Simulation summary

Crystal; Space group; Functional; V/N [Å3/atom]
CsCu₂O₄Rb; Amm2; PBEsol; 20.5
GePdPt₃Si₃; Pm; PBE; 15.7